Formula	Space group	Functional	Average electron effective mass [mₑ]
ordered AgTa$_{0.75}$Nb$_{0.25}$O$_{3}$	Im$\bar{3}$m	DFT (r2SCAN)	0.44